{"formula": "Ti4WC4N", "sg": "No. 166", "xc": "DFT-r2SCAN", "density ρ [g cm⁻³]": 7.24, "energy above the convex hull of competing phases [meV per atom]": 51, "atomization energy per atom [eV atom⁻¹]": 7.19, "density of states at the Fermi level [per eV per atom]": 0.33}
{"formula": "ordered Sn0.1Si0.9", "sg": "No. 12", "case": "(11-2) surface plane", "xc": "DFT-r2SCAN", "γ_surf [J/m^2]": 1.37}